Computed values

According to r2SCAN, an In atom (neighbours O at 2.15, 2.20, 2.23, 2.24 and 2.27 Å; H at 1.93 Å; nearest metal In at 3.15 Å; 1.93 Å from the defect) at interstitial H (charge -1; as H on metal; nearest metals In at 1.9 Å, In at 2.0 Å, In at 3.6 Å, In at 3.7 Å and In at 3.7 Å) in low-density amorphous InGaZnO4 (5.53 g/cm³) (remark: such values missed their lab check, which had only other elements; a learned potential made the glass; usually not the lowest form at this charge) has a C_Q(¹¹⁵In) of -126 MHz and an EFG asymmetry parameter η of 0.60.